CoAsTe (Pmn2<sub>1</sub>, No. 31) was studied in r²SCAN, where its DOS(E<sub>F</sub>) equals 0.16 per eV per atom.
Zr<sub>3</sub>BBi (Cmcm, No. 63) was studied in r²SCAN, where its DOS(E<sub>F</sub>) equals 0.49 per eV per atom.
Within r²SCAN, LaPd<sub>3</sub>P<sub>2</sub> (C2/m, No. 12) is found to have a DOS(E<sub>F</sub>) of 0.42 per eV per atom.
Within r²SCAN, ordered Sr<sub>0.5</sub>Ca<sub>0.5</sub>Ag (Pmma, No. 51) is found to have a DOS(E<sub>F</sub>) of 0.62 per eV per atom.
Within r²SCAN+rVV10, La<sub>5</sub>Se<sub>5</sub>S<sub>2</sub> (C2/m, No. 12) is found to have a DOS(E<sub>F</sub>) of 0.16 per eV per atom.
Within r²SCAN+rVV10, RuI2Cl (Amm2) is found to have a DOS(E<sub>F</sub>) of 0.11 per eV per atom.
Within r²SCAN, Y2RuZn4 (P4/nmm) is found to have a DOS(E<sub>F</sub>) of 0.13 per eV per atom.
Within r²SCAN, MoCrGaC (P6<sub>3</sub>mc, No. 186) is found to have a DOS(E<sub>F</sub>) of 0.36 per eV per atom.
Within r²SCAN+rVV10, Zr<sub>2</sub>BiTe (P2<sub>1</sub>/c, No. 14) is found to have a DOS(E<sub>F</sub>) of 0.62 per eV per atom.
Within r²SCAN, Nb<sub>9</sub>Mn<sub>4</sub>Ge (I4/mcm, No. 140) is found to have a DOS(E<sub>F</sub>) of 0.71 per eV per atom.
Zr<sub>6</sub>FeIn<sub>2</sub> (P-62m, No. 189) was studied in r²SCAN, where its DOS(E<sub>F</sub>) equals 0.78 per eV per atom.
Within r²SCAN, Sc<sub>3</sub>MnZn<sub>2</sub> (P4/mmm, No. 123) is found to have a DOS(E<sub>F</sub>) of 0.98 per eV per atom.
Within r²SCAN, Co<sub>3</sub>NiAl<sub>4</sub> (P4/mmm, No. 123) is found to have a DOS(E<sub>F</sub>) of 0.29 per eV per atom.
FeCo<sub>6</sub>Ni (Amm2, No. 38) was studied in r²SCAN, where its DOS(E<sub>F</sub>) equals 0.79 per eV per atom.
Within r²SCAN, La<sub>4</sub>Mg<sub>3</sub>Al (R-3m, No. 166) is found to have a DOS(E<sub>F</sub>) of 1.09 per eV per atom.
Mg<sub>14</sub>GaSi (Amm2, No. 38) was studied in r²SCAN, where its DOS(E<sub>F</sub>) equals 0.37 per eV per atom.